First-principles data

formula, symmetry, case, theory, remark, result
In2Al5PAs6, Cm, +5.4% shear strain between [100] and [010], r2SCAN meta-GGA, -, hole effective mass m_h* harmonically averaged over directions 0.258 m_0; energy relative to the unstrained structure 7.060 meV per atom; shearing stress (τ) 1.748 GPa
HfSnTe2Se2, C2, -1.5% uniaxial strain along [100], r2SCAN meta-GGA, -, hole effective mass m_h* harmonically averaged over directions 0.657 m_0
nitratine (NaNO3), R-3c, -, DFT (PBEsol), doubtful, hole effective mass m_h* harmonically averaged over directions 6.741 m_0
RbCa4AsO3, P-6m2, on the lattice of KCa4AsO3, DFT (PBE), -, hole effective mass m_h* harmonically averaged over directions 2.149 m_0